[r²SCAN] monoclinic Cu2SiS3 [No. 9], sheared by +1.8% between the [100] and [010] axes: direction-averaged hole mass mh (harmonic mean) = 0.717 m₀, strain energy = 0.759 meV/atom, shear component of the stress tensor = 0.772 GPa
[MGGAC] Cr1 K1 Li1 O4 [No. 82], -1% isotropic strain within the (001) plane (remark: doubtful): conduction-band effective mass = 5.27 m₀
[HSE] Al1 O3 Si1 [No. 162], ε_[1-100] = +1%, uniaxial: theoretical Eg (direct) = 7.092 eV, direction-averaged hole mass mh (harmonic mean) = 0.790 m₀, strain energy = 1.089 meV/atom, uniaxial stress (+ tensile, − compressive) = 3.236 GPa
[GGA-PBEsol] Fe5 Mn1 Pd2 [No. 47], -2% isotropic strain within the (001) plane: D(E) averaged from about 0.2 eV below to about 0.2 eV above EF = 0.873 states/eV per atom, spin polarisation in the vicinity of the Fermi level = -42.77 %, maximum spin magnetic moment on a single atom = 3.324 Bohr magnetons, strain energy = 3.275 meV/atom, average in-plane stress (tensile positive) = -1.496 GPa
[GGA-PBEsol] L12 Ni3In, sheared by +3.6% between the [110] and [001] axes: magnetic moment per atom = 0.2 μ_B/atom
[r²SCAN+rVV10] B1 Cl5 Ge1 H3 P1 Si1 [No. 11], pressurized to 1 GPa (remark: doubtful): direction-averaged hole mass mh (harmonic mean) = 1.733 m₀
[LDA] Ni7 Rh1 [No. 225]: B0 = 256 GPa
[LDA] Al3 Ru3 Ti2 [No. 166]: D(E) averaged from about 0.4 eV below to about 0.4 eV above EF = 0.811 states/eV per atom
[rev-vdW-DF2] Ca1 F1 Mg1 P1 [No. 129]: lowest optical phonon frequency at Γ (imaginary shown as negative) = 74.09 cm⁻¹
[PET-OMat-S (machine-learned potential)] Co1 Pb8 [No. 189]: volume = 29 Å^3/atom
[revTPSS] Ag3 Au1 Ba2 Sn4 [No. 115] (remark: doubtful: it includes the strain energy of another functional's geometry): enthalpy of formation = -0.5 eV per atom
[r²SCAN+rVV10] Mo2 Re1 Te8 V1 [No. 44], +1% isotropic strain within the (010) plane: lattice parameter a = 3.569 Å, cell parameter along the b axis = 28.12 Å, c-axis lattice parameter = 6.197 Å, D_calc = 7.741 g/cm³, mean distance to the closest neighbouring atom = 2.708 Å, shortest bond length from Re to its first coordination sphere = 2.692 Å
[MACE-MPA-0 (machine-learned potential)] Cu1 Eu2 H6 [No. 164] (remark: without LO-TO splitting): maximum zone-center phonon frequency (no LO-TO splitting) = 1173 cm⁻¹
[r²SCAN] Eu4 Ge1 S1 Te4 [No. 107]: theoretical E_gap = 0.0 eV
[LDA] C18H10Cl2 [No. 2], pressurized to 6 GPa (remark: doubtful): conduction-band effective mass = 3.75 m₀
[OFR2] Ba1 Cr1 Li2 O4 [No. 121]: direction-averaged hole mass mh (harmonic mean) = 2.574 m₀, maximum spin magnetic moment on a single atom = 1.746 Bohr magnetons